We ran HSE06+BSE on BF2 (space group P21/c) (at 1 GPa) and found that its Eb (lowest direct exciton) is 3.371 eV, its lowest bright exciton energy is 3.502 eV and its BSE refractive index at 589 nm is 1.504.

When CaH2 (calcium hydride) (space group Fm-3m, cubic) ((001) biaxial strain, ε = -1%) is calculated with HSE06+BSE, the Eb (lowest direct exciton) is 0.564 eV and the BSE refractive index at 589 nm is 2.312.

When BeS (beryllium sulfide) (space group P-3m1, trigonal) is calculated with HSE06+BSE, the Eb (lowest direct exciton) is 0.736 eV, the lowest bright exciton energy is 5.322 eV and the BSE refractive index at 589 nm is 2.292.

We ran HSE06+BSE on C14H12Cl6Si2 (space group P-1, triclinic) (pressure: 1.5 GPa) and found that its Eb (lowest direct exciton) is 1.579 eV and its BSE refractive index at 589 nm is 1.915.

We ran HSE06+BSE on C2H8FN4O4P (space group Cc, monoclinic) (pressure: 4.5 GPa) and found that its Eb (lowest direct exciton) is 2.457 eV, its lowest bright exciton energy is 5.141 eV and its BSE refractive index at 589 nm is 1.747.

When SeOH2 (space group Pca2_1, orthorhombic) is calculated with HSE06+BSE, the Eb (lowest direct exciton) is 0.790 eV, the lowest bright exciton energy is 2.813 eV and the BSE refractive index at 589 nm is 2.199.

When Na2ZnF4 (space group I4/mmm, tetragonal) is calculated with G0W0+BSE, the Eb (lowest direct exciton) is 2.292 eV, the lowest bright exciton energy is 8.344 eV and the BSE refractive index at 589 nm is 1.360.

We ran HSE06+BSE on Ba3Sc4O9 (space group R-3, rhombohedral) ((0001) biaxial strain, ε = -3%) and found that its Eb (lowest direct exciton) is 0.558 eV and its BSE refractive index at 589 nm is 2.183.